Calculated properties

BaMg3Ga2 (space group P-1), neutral Vac(Mg) defect (next to 4 Ga and 5 Mg), 36 atoms/cell
functional: r2SCAN meta-GGA
mean radial shift ⟨Δr⟩ of the defect's first neighbours (negative if inward): -0.016 angstrom
maximum host-atom displacement Δr_max: 0.275 angstrom

double perovskite Ba2EuNbO6 (space group I4/m), neutral Vac(O) defect (6-fold site), 30 atoms/cell
functional: DFT (PBEsol)
remark: doubtful: a label or description may not fit the structure that was computed
mean radial shift ⟨Δr⟩ of the defect's first neighbours (negative if inward): 0.145 angstrom

CaNiSi3 (space group I4mm), neutral Ni-on-Ca antisite, 25-atom cell
functional: r2SCAN meta-GGA
mean radial shift ⟨Δr⟩ of the defect's first neighbours (negative if inward): -0.018 angstrom
maximum host-atom displacement Δr_max: 0.139 angstrom

Mg4Au2In (space group R-3m), neutral Vac(Mg) defect (10-fold site), 28 atoms/cell
functional: r2SCAN meta-GGA
mean radial shift ⟨Δr⟩ of the defect's first neighbours (negative if inward): -0.148 angstrom
maximum host-atom displacement Δr_max: 0.529 angstrom

B1 NaCl, neutral Vac(Na) defect, 32 atoms/cell
functional: r2SCAN meta-GGA
mean radial shift ⟨Δr⟩ of the defect's first neighbours (negative if inward): 0.078 angstrom
maximum host-atom displacement Δr_max: 0.078 angstrom

Y2Rh3Au (space group R-3m), neutral Y(Au) defect, 24 atoms/cell
functional: r2SCAN meta-GGA
mean radial shift ⟨Δr⟩ of the defect's first neighbours (negative if inward): -0.011 angstrom
maximum host-atom displacement Δr_max: 0.117 angstrom

RbNaO (space group P4/nmm), neutral Vac(Na) defect, 24 atoms/cell
functional: r2SCAN meta-GGA
mean radial shift ⟨Δr⟩ of the defect's first neighbours (negative if inward): 0.179 angstrom
maximum host-atom displacement Δr_max: 0.179 angstrom

CrRh7 (space group Fm-3m), neutral Vac(Rh) defect (next to 2 Cr and 10 Rh), 32 atoms/cell
functional: DFT (PBEsol)
mean radial shift ⟨Δr⟩ of the defect's first neighbours (negative if inward): -0.019 angstrom
maximum host-atom displacement Δr_max: 0.025 angstrom

PtBiSb (space group P213), neutral Bi-on-Pt antisite, 24-atom cell
functional: r2SCAN meta-GGA
mean radial shift ⟨Δr⟩ of the defect's first neighbours (negative if inward): 0.235 angstrom
maximum host-atom displacement Δr_max: 0.260 angstrom

ZrSHCl (space group R3m), neutral Vac(Zr) defect, 28 atoms/cell
functional: r²SCAN+D3(BJ)
mean radial shift ⟨Δr⟩ of the defect's first neighbours (negative if inward): -1.274 angstrom
maximum host-atom displacement Δr_max: 1.850 angstrom

CdZn6Te7 (space group R3m), neutral Vac(Zn) defect (site 1 of 6), 42 atoms/cell
functional: DFT (PBEsol)
mean radial shift ⟨Δr⟩ of the defect's first neighbours (negative if inward): -0.211 angstrom
maximum host-atom displacement Δr_max: 0.387 angstrom

SrAuZnGa2 (space group I-4m2), neutral Au vacancy, 25-atom cell
functional: r2SCAN meta-GGA
mean radial shift ⟨Δr⟩ of the defect's first neighbours (negative if inward): -0.053 angstrom
maximum host-atom displacement Δr_max: 0.191 angstrom

Fe5Co2Ni (space group Pm), neutral Co vacancy (8-fold site), 32-atom cell
functional: r2SCAN meta-GGA
mean radial shift ⟨Δr⟩ of the defect's first neighbours (negative if inward): -0.053 angstrom
maximum host-atom displacement Δr_max: 0.126 angstrom

CaMg2Rh (space group Pnma), neutral Mg-on-Ca antisite, 32-atom cell
functional: r2SCAN meta-GGA
mean radial shift ⟨Δr⟩ of the defect's first neighbours (negative if inward): -0.072 angstrom
maximum host-atom displacement Δr_max: 0.120 angstrom

Al3N2As (space group P3m1), neutral Vac(N) defect (site 3 of 4), 36 atoms/cell
functional: r2SCAN meta-GGA
mean radial shift ⟨Δr⟩ of the defect's first neighbours (negative if inward): 0.035 angstrom
maximum host-atom displacement Δr_max: 0.232 angstrom

SrZnOTe (space group P6_3mc), neutral Vac(Sr) defect, 32 atoms/cell
functional: r2SCAN meta-GGA
mean radial shift ⟨Δr⟩ of the defect's first neighbours (negative if inward): 0.349 angstrom
maximum host-atom displacement Δr_max: 0.349 angstrom